DFT results

[HSE] extra O atom at the dangling bond of a Si atom bound to three C atoms near the interface of SiO2 on the (0001) and (000-1) faces of 4H-SiC, 0.8 Å into the 4H-SiC from its (0001) silicon-face interface with SiO2 (interface 1) (remark: one site in one model; a metastable level; a lower structure may be missing; the passivant also bonds to other atoms; this method missed its lab check): position of the 0/-1 charge transition level relative to the valence-band maximum of 4H-SiC = 0.38 eV